Calculated properties

At the transition-state theory on HSE06-D3(BJ)//r²SCAN+rVV10 level, the reaction [C2H3O2]* + HfCl4 → Cl* + [C2H3O2]HfCl3 at a full inhibitor layer of acetic acid (bound by AcOH + OH* → C2H3O2* + H2O; 3.4 per nm²) on a-SiO2 with a surface OH coverage of 4.1 per nm² (1.45 nm² slab cell, gas phase at 10 Pa) (remark: not checked against measurements; an unconfirmed saddle; one patch of a glass that a learned potential made; the separated products may be too high; the slab has a lower form; with estimated vibrations) shows a common logarithm of the net per-site reaction rate in s⁻¹ at 150 °C, competition from other reactions ignored of -3.2, a common logarithm of the net per-site reaction rate in s⁻¹ at 250 °C, competition from other reactions ignored of -0.7 and a common logarithm of the net per-site reaction rate in s⁻¹ at 350 °C, competition from other reactions ignored of -0.6. At the transition-state theory on optB88-vdW//r²SCAN+rVV10 level, the reaction [C5H14NSi]* + Si2Cl6 → Cl* + [C5H14NSi]Si(SiCl3)Cl2* at a full inhibitor layer of (dimethylamino)trimethylsilane (bound by SiMe3(NMe2) → SiC5H14N* + ½ H2; 2.0 per nm²) on pristine W(110) (1.48 nm² slab cell, gas phase at 10 Pa) (remark: not checked against measurements; an unconfirmed saddle; the product can fall back, so it assumes a further step that takes 1 s; with estimated vibrations) shows a common logarithm of the net per-site reaction rate in s⁻¹ at 250 °C, competition from other reactions ignored of -12.5, a common logarithm of the net per-site reaction rate in s⁻¹ at 400 °C, competition from other reactions ignored of -13.0 and a common logarithm of the net per-site reaction rate in s⁻¹ at 550 °C, competition from other reactions ignored of -13.2. According to transition-state theory on optB88-vdW//r²SCAN+rVV10, the reaction HfCl4 → HfCl3* + Cl* at a full inhibitor layer of benzotriazole (bound by benzotriazole → C6H5N3*; 1.9 per nm²) on pristine Ru(0001) (1.57 nm² slab cell, gas phase at 10 Pa) (remark: not checked against measurements; the product can fall back, so it assumes a further step that takes 1 s; with estimated vibrations) has a common logarithm of the net per-site reaction rate in s⁻¹ at 150 °C, competition from other reactions ignored of -1.4, a common logarithm of the net per-site reaction rate in s⁻¹ at 250 °C, competition from other reactions ignored of -1.1 and a common logarithm of the net per-site reaction rate in s⁻¹ at 350 °C, competition from other reactions ignored of -0.8. According to transition-state theory on HSE06-D3(BJ)//r²SCAN+rVV10, the reaction Mo(CO)6 → Mo(CO)5* + CO at a full inhibitor layer of 2,2,6,6-tetramethyl-3,5-heptanedione (enol) (bound by Hthd + OH* → C11H19O2* + H2O; 1.8 per nm²) on a-Al2O3 with a surface OH coverage of 7.2 per nm² (1.11 nm² slab cell, gas phase at 10 Pa) (remark: not checked against measurements; a structure isn't fully relaxed; from a constrained structure, not a true saddle; one patch of a glass that a learned potential made; the final products' energy is unknown; the slab has a lower form; with estimated vibrations) has a common logarithm of the net per-site reaction rate in s⁻¹ at 150 °C, competition from other reactions ignored of -57.0, a common logarithm of the net per-site reaction rate in s⁻¹ at 250 °C, competition from other reactions ignored of -46.2 and a common logarithm of the net per-site reaction rate in s⁻¹ at 350 °C, competition from other reactions ignored of -38.8. According to transition-state theory on ωB97M-V//r²SCAN+rVV10, the reaction Ru(tmm)(CO)3 → Ru(tmm)(CO)2* + CO (Ru(tmm)(CO)3 = tricarbonyl(trimethylenemethane)ruthenium) at a full inhibitor layer of benzenethiol (bound by PhSH + NH2* → C6H5S* + NH3; 3.4 per nm²) on a-Si3N4 with an areal density of 4.3 per nm² for NH2 and 4.3 per nm² for NH (1.16 nm² slab cell, gas phase at 10 Pa) (remark: not checked against measurements; a higher saddle may lie on the way; from a constrained structure, not a true saddle; its edge-sharing tetrahedra may be unusually reactive; one patch of a glass that a learned potential made; the slab has a lower form; with estimated vibrations) has a common logarithm of the net per-site reaction rate in s⁻¹ at 150 °C, competition from other reactions ignored of -28.3, a common logarithm of the net per-site reaction rate in s⁻¹ at 250 °C, competition from other reactions ignored of -23.0 and a common logarithm of the net per-site reaction rate in s⁻¹ at 350 °C, competition from other reactions ignored of -19.3. According to transition-state theory on optB88-vdW//r²SCAN+rVV10, the reaction Ru(EtCp)2 → C14H17Ru* + H* (by C-H scission; Ru(EtCp)2 = bis(ethylcyclopentadienyl)ruthenium) at a full inhibitor layer of pyrrole (bound by pyrrole → C4H4N* + ½ H2; 4.0 per nm²) on bare Cu(111) (1.48 nm² cell, gas at 10 Pa) (remark: not checked against measurements; a product has no bond to the surface, and might desorb; assumes that the H is carried off; with estimated vibrations) has a common logarithm of the net per-site reaction rate in s⁻¹ at 150 °C, competition from other reactions ignored of -7.4, a common logarithm of the net per-site reaction rate in s⁻¹ at 250 °C, competition from other reactions ignored of -6.0 and a common logarithm of the net per-site reaction rate in s⁻¹ at 350 °C, competition from other reactions ignored of -5.1. At the transition-state theory on ωB97M-V//r²SCAN+rVV10 level, the reaction O-[C3H9Si]* + HfCl4 → O-HfCl3* + [C3H9Si]Cl at a full inhibitor layer of (dimethylamino)trimethylsilane (bound by SiMe3(NMe2) + H* → SiC3H9* + C2H7N; 2.5 per nm²) on a-HfO2 with a surface OH coverage of 6.7 per nm² (1.19 nm² slab cell, gas phase at 10 Pa) (remark: not checked against measurements; one patch of a glass that a learned potential made; with estimated vibrations) shows a common logarithm of the net per-site reaction rate in s⁻¹ at 150 °C, competition from other reactions ignored of -0.9, a common logarithm of the net per-site reaction rate in s⁻¹ at 250 °C, competition from other reactions ignored of 1.7 and a common logarithm of the net per-site reaction rate in s⁻¹ at 350 °C, competition from other reactions ignored of 1.6. According to transition-state theory on r²SCAN+rVV10, the reaction Mo(MeCp)(CO)2(NO) → O* + C8H7MoNO2* (Mo(MeCp)(CO)2(NO) = dicarbonyl(methylcyclopentadienyl)(nitrosyl)molybdenum) at a full inhibitor layer of acetic acid (bound by AcOH → C2H3O2* + ½ H2; 5.6 per nm²) on bare TiN(100) (1.78 nm² cell, gas at 10 Pa) (remark: not checked against measurements; from a constrained structure, not a true saddle; the final products' energy is unknown; the top may be a constrained point on the way into the layer; with estimated vibrations) has a common logarithm of the net per-site reaction rate in s⁻¹ at 150 °C, competition from other reactions ignored of -40.2, a common logarithm of the net per-site reaction rate in s⁻¹ at 250 °C, competition from other reactions ignored of -33.2 and a common logarithm of the net per-site reaction rate in s⁻¹ at 350 °C, competition from other reactions ignored of -28.4. According to transition-state theory on rev-vdW-DF2//r²SCAN+rVV10, the reaction Mo(NtBu)2(NMe2)2 → Mo(NtBu)2(NMe2)* + NMe2* (Mo(NtBu)2(NMe2)2 = bis(tert-butylimido)bis(dimethylamido)molybdenum) at a full inhibitor layer of aniline (bound by aniline → C6H6N* + ½ H2; 2.6 per nm²), less one molecule per cell, on pristine Mo(110) (1.54 nm² slab cell, gas phase at 10 Pa) (remark: not checked against measurements; a product has no bond to the surface, and might desorb; an unconfirmed saddle; the product can fall back, so it assumes a further step that takes 1 s; with estimated vibrations) has a common logarithm of the net per-site reaction rate in s⁻¹ at 150 °C, competition from other reactions ignored of -8.5, a common logarithm of the net per-site reaction rate in s⁻¹ at 250 °C, competition from other reactions ignored of -10.6 and a common logarithm of the net per-site reaction rate in s⁻¹ at 350 °C, competition from other reactions ignored of -12.0.